{"formula": "Na3Pt7B2 (10-14)", "sg": "R-3m, rhombohedral", "xc": "r2SCAN", "surface energy [J/m2]": 1.24}
{"formula": "LiBe2GaSe4", "sg": "I-42m, tetragonal", "xc": "r²SCAN+rVV10", "bulk modulus [GPa]": 62}
{"formula": "TbCd3", "sg": "P63/mmc", "xc": "r2SCAN", "London penetration depth without defects in r2SCAN, with any correction for spin-orbit coupling [nm]": 54, "coherence length without defects in r2SCAN, with any correction for spin-orbit coupling [nm]": 2878, "product of λ and the phonons' mean square energy in r2SCAN, with any correction for spin-orbit coupling [meV²]": 42, "logarithmic mean energy of the phonons that couple [meV]": 8.0}
{"formula": "Zn3In2Te6", "sg": "R3, rhombohedral", "xc": "HSE06", "lattice thermal conductivity in its best direction at 300 K by the Boltzmann equation in HSE06 [W/(m K)]": 3.15}